DFT results

compound, space group, method, calculated energy band gap [eV]
Pb4CdSe3Te2, R-3m, PBE0, 1.5